* ZnBe2I4Cl2 in Ibam: r2SCAN+rVV10 density 3.72 g/cm³, energy above competing phases 40 meV/atom, cohesive energy 2.96 eV/atom
* Li₅Ir₂AlSi₂ in No. 166: DFT-PBE density 5.77 g/cm³, energy above competing phases 68 meV/atom, cohesive energy 3.97 eV/atom, states at Fermi level 0.31 per eV per atom
* Ca₃PN in No. 167: DFT-r2SCAN density 2.64 g/cm³, energy above competing phases 11 meV/atom, cohesive energy 4.12 eV/atom
* K₂Si₃O₇ in No. 166: DFT-r2SCAN density 3.19 g/cm³, energy above competing phases 80 meV/atom, cohesive energy 5.70 eV/atom
* GaAlCl₄ in No. 85: r2SCAN+D4 density 2.41 g/cm³, energy above competing phases 41 meV/atom
* Ti₃CO in No. 44: DFT-r2SCAN density 4.88 g/cm³, cohesive energy 6.50 eV/atom, states at Fermi level 0.457 per eV per atom
* CsB₃O₅ in No. 76: DFT-r2SCAN density 2.95 g/cm³, energy above competing phases 26 meV/atom, cohesive energy 6.28 eV/atom; vs lab value: CsB3O5 (P212121): density = 3.357 g/cm³ (single crystal)
* RhBe₂ in No. 63: DFT-PBEsol density 6.87 g/cm³, states at Fermi level 0.19 per eV per atom; vs lab value: RhBe2 (phase not stated): density = 6.775 g/cm³ (X-ray density)
* Li₄NH in No. 88: r2SCAN+rVV10 density 1.25 g/cm³, energy above competing phases -4 meV/atom, cohesive energy 2.74 eV/atom
* L-SbOF: rev-vdW-DF2 density 5.17 g/cm³
* YCo2Si2 in I4/mmm: r2SCAN+rVV10 density 6.09 g/cm³, energy above competing phases -95 meV/atom, cohesive energy 5.57 eV/atom, states at Fermi level 0.42 per eV per atom
* BaGa₂Ge₂ in No. 139: r2SCAN+rVV10 density 6.04 g/cm³, cohesive energy 3.69 eV/atom, states at Fermi level 0.336 per eV per atom
* Hf₂Mo₃Zn in No. 166: DFT-r2SCAN density 11.30 g/cm³, energy above competing phases 87 meV/atom, cohesive energy 5.29 eV/atom, states at Fermi level 1.09 per eV per atom
* orthorhombic InVO₄: r2SCAN+rVV10 density 4.77 g/cm³, energy above competing phases -57 meV/atom, cohesive energy 5.48 eV/atom; vs lab value: InVO4 (phase not stated): density = 4.61 g/cm³ (crystalline phase)
* LiAgI2 in P4/mmm: DFT-r2SCAN density 5.40 g/cm³, energy above competing phases 37 meV/atom, cohesive energy 2.55 eV/atom
* Cs₂Pd₃Se₄ in No. 69: r2SCAN+rVV10 density 5.89 g/cm³, energy above competing phases -77 meV/atom, cohesive energy 3.71 eV/atom